Calculated properties

DFT-PBEsol predicts that orthorhombic TiWO<sub>4</sub> (space group Cmmm, no. 65) (remark: doubtful: it includes the strain energy of another functional's geometry) has a formation enthalpy of -2.5 eV per atom.
DFT-PBEsol gives tetragonal Nb<sub>4</sub>Ag (space group I4/mmm, no. 139) a formation enthalpy of 0.2 eV per atom.
PET-OMat-S (machine-learned potential) gives orthorhombic Cd<sub>3</sub>SeTe<sub>2</sub> (space group C222, no. 21) a formation enthalpy of -0.4 eV per atom.
DFT-PBE gives rhombohedral PtNi<sub>3</sub>Si<sub>4</sub> (space group R3, no. 146) a formation enthalpy of -0.4 eV per atom.
SevenNet-0 (machine-learned potential) gives tetragonal CuAsTe<sub>2</sub> (space group P-4m2, no. 115) a formation enthalpy of 0.0 eV per atom.
r2SCAN+D3(BJ) gives cubic ordered Mg<sub>0.5</sub>Hg<sub>0.5</sub>Te (space group Fd-3m, no. 227) (remark: doubtful: it includes the strain energy of another functional's geometry) a formation enthalpy of -0.4 eV per atom.
DFT-PBE predicts that monoclinic Ge<sub>5</sub>HfN<sub>8</sub> (space group Pm, no. 6) has a formation enthalpy of -0.3 eV per atom.
r2SCAN+rVV10 gives rhombohedral ZrSiC<sub>2</sub> (space group R3m, no. 160) (remark: doubtful: it includes the strain energy of another functional's geometry) a formation enthalpy of -0.1 eV per atom.
rev-vdW-DF2 predicts that trigonal WPbS<sub>2</sub>Se<sub>2</sub> (space group P3m1, no. 156) has a formation enthalpy of -0.1 eV per atom.
PET-OMat-S (machine-learned potential) predicts that hexagonal NbMoN<sub>2</sub> (space group P-6, no. 174) has a formation enthalpy of -0.7 eV per atom.
PBE+D3(BJ) gives Re1 S2 Se6 W3 (space group No. 6) a formation enthalpy of -0.5 eV per atom.
WC gives monoclinic Al<sub>4</sub>AsN<sub>3</sub> (space group Cm, no. 8) (remark: doubtful: it includes the strain energy of another functional's geometry) a formation enthalpy of -0.9 eV per atom.
SevenNet-0 (machine-learned potential) gives monoclinic Al<sub>8</sub>C<sub>3</sub>Ge<sub>3</sub> (space group C2/m, no. 12) (remark: doubtful: it relaxed to a cell whose proportions differ from the given one's by over 8%) a formation enthalpy of 0.0 eV per atom.
DFT (LDA) predicts that orthorhombic Ge<sub>4</sub>C (space group Imma, no. 74) has a formation enthalpy of 0.7 eV per atom.
TPSS predicts that monoclinic ordered AsSbSe<sub>0.5</sub>Te<sub>2.5</sub> (space group Pm, no. 6) has a formation enthalpy of -0.1 eV per atom.
PBE+D3(BJ) predicts that rhombohedral lithium aluminum telluride (LiAlTe<sub>2</sub>) (space group R3m, no. 160) has a formation enthalpy of -0.6 eV per atom.
MACE-MPA-0 (machine-learned potential) gives CrGa4 (space group Im-3m) a formation enthalpy of -0.1 eV per atom.
DFT-PBE gives Ag2TaNbO6 (space group R-3) (remark: doubtful: it includes the strain energy of another functional's geometry) a formation enthalpy of -1.9 eV per atom.
DFT (r2SCAN) gives NaAlSi (space group P4/nmm) a formation enthalpy of -0.1 eV per atom.
DFT (LDA) predicts that Li2VNbO6 (space group R-3) has a formation enthalpy of -2.8 eV per atom.
PET-OMat-S (machine-learned potential) gives tetragonal In<sub>2</sub>BSb<sub>3</sub> (space group I-4m2, no. 119) a formation enthalpy of 0.3 eV per atom.
RPBE gives trigonal K<sub>2</sub>NaNb<sub>3</sub>Se<sub>9</sub> (space group P3m1, no. 156) (remark: doubtful: it includes the strain energy of another functional's geometry) a formation enthalpy of -0.7 eV per atom.
Experiment gives SiC (P63mc) a formation enthalpy of -66.6 kJ/mol (4H). WC gives 4H-silicon carbide (started as P63mc (form 2)) (remark: doubtful: it includes the strain energy of another functional's geometry) a formation enthalpy of -0.3 eV per atom.
DFT (r2SCAN) predicts that Sn2GeSi (space group R3m) has a formation enthalpy of 0.2 eV per atom.
PET-OMat-S (machine-learned potential) gives monoclinic SnPbGe<sub>2</sub> (space group Cm, no. 8) a formation enthalpy of 0.2 eV per atom.
revTPSS gives tetragonal Ga<sub>2</sub>S<sub>2</sub>Te (space group I4<sub>1</sub>md, no. 109) a formation enthalpy of -0.6 eV per atom.
DFT-PBE predicts that tetragonal SrAuNiSn<sub>2</sub> (space group P4/nmm, no. 129) has a formation enthalpy of -0.5 eV per atom.
DFT-PBE gives orthorhombic NbCrP (space group Pnma, no. 62) a formation enthalpy of -0.7 eV per atom.
PET-OMat-S+D3(BJ) (machine-learned potential) predicts that hexagonal ordered GaSe<sub>0.5</sub>S<sub>0.5</sub> (space group P-6m2, no. 187) (P-6m2 order with 0% unlike pairs) has a formation enthalpy of -0.6 eV per atom.
PET-MAD-S 1.6 (machine-learned potential) predicts that cubic Cu<sub>3</sub>NF<sub>3</sub> (space group Pm-3m, no. 221) has a formation enthalpy of -0.8 eV per atom.
In experiments on ZnTe (F-43m), the formation enthalpy is -28.5 kcal/mol, or -0.618 eV/atom (298 K). rSCAN gives orthorhombic zinc telluride (ZnTe) (space group Cmcm, no. 63) (remark: doubtful: it includes the strain energy of another functional's geometry) a formation enthalpy of -0.2 eV per atom.
PBE+U gives orthorhombic LuEuGa<sub>2</sub> (space group Pbcm, no. 57) a formation enthalpy of -0.4 eV per atom.